First-principles data

## hexagonal YSi₂, Ge substituting for Si (Ge(Si)), with 25% germanium
PBEsol results
lattice constant a: 4.150 Å
lattice constant c: 3.872 Å
mean distance from the doped site to its 3 nearest neighbours: 2.396 Å
change in volume per atom: 3.338 %

## Ga₂Al₂GeO₈ (C2/m), Cl substituting for O (Cl(O)) (next to 2 Al), on 1 of 16 sublattice sites
PBE results
lattice constant a: 13.57 Å
lattice constant b: 3.015 Å
lattice constant c: 9.891 Å
mean distance from the doped site to its 2 nearest neighbours: 2.203 Å
change in volume per atom: 10.68 %

## SnGeO₄ (Cmmm)
LDA results
lattice constant a: 6.395 Å
lattice constant b: 6.503 Å
lattice constant c: 3.042 Å
density: 6.703 g/cm³
mean distance to the nearest neighbour: 1.913 Å
mean distance from Ge to its 6 nearest neighbours: 1.909 Å

## WMoS₃Se (Cm)
PBE+D3(BJ) results
lattice constant a: 25.20 Å
lattice constant b: 3.183 Å
lattice constant c: 5.509 Å
β of the conventional cell: 102.5 °

## KO₃Br (R3m), rubidium on the potassium site, 1 of 7 replaced
r2SCAN results
lattice constant a: 5.990 Å
lattice constant c: 8.167 Å
mean distance from the doped site to its 9 nearest neighbours: 3.077 Å
change in volume per atom: 0.875 %

## cubic Laves phase YAl₂, Ge substituting for Al (Ge(Al)), on 1 of 16 sublattice sites
r2SCAN results
lattice constant a: 7.837 Å
mean distance from the doped site to its 6 nearest neighbours: 2.813 Å
change in volume per atom: -0.494 %

## Ce2IrFeSi2 (P-4m2)
PBEsol results
lattice constant a: 4.024 Å
lattice constant c: 6.833 Å
density: 8.770 g/cm³
mean distance to the nearest neighbour: 2.590 Å
mean distance from Ir to its 4 nearest neighbours: 2.386 Å

## Sc2AlN3 (C2/m)
PBE results
lattice constant a: 16.10 Å
lattice constant b: 3.101 Å
lattice constant c: 5.407 Å
β of the conventional cell: 109.2 °